Computed values

Task: estimate the B3LYP result for Cr substituting for W in WMoO4 (P-6m2) (under +2% of biaxial strain in the (0001) plane, 1 in 4).
Answer: calculated widest band gap in the vicinity of the Fermi level 1.227 eV and calculated ε(lowest unoccupied) − ε(highest occupied) 1.227 eV

Task: estimate the HSE result for an Ir-on-Co substitution (Ir_{Co}) in calcium scandium cobalt oxide Ca₃ScCoO₆ (R3̄c, No. 167) (1/4 substitution).
Answer: calculated widest band gap in the vicinity of the Fermi level 3.565 eV and calculated ε(lowest unoccupied) − ε(highest occupied) 3.565 eV

Q: What does HSE give for NaO2Br (P21/c)?
A: The calculated widest band gap in the vicinity of the Fermi level is 3.764 eV and the calculated ε(lowest unoccupied) − ε(highest occupied) is 3.764 eV.

Q: What does DD-RSH-CAM give for neutral Zn on the Cd site (Zn_{Cd}) in cadmium mercury zinc telluride CdHgZn₂Te₄ (Pmm2, No. 25) (32-atom simulation cell)?
A: The calculated widest band gap in the vicinity of the Fermi level is 1.508 eV and the calculated ε(lowest unoccupied) − ε(highest occupied) is 1.508 eV.